When Pt on Ga's site in β-Ga2O3 (C2/m) (charge 0, spin 1/2, on the Ga site with 6 O at a mean 2.00 Å, about C1 symmetry, nucleus: Ga with 6 O at 1.94 to 2.06 Å, 3.1 Å from the atom with the most spin) is calculated with hybrid DFT (HSE06), the net unpaired spin inside the atomic Voronoi polyhedron is -0.001 electrons and the s contribution to the site's PAW-sphere spin magnetisation is -0.001 electrons.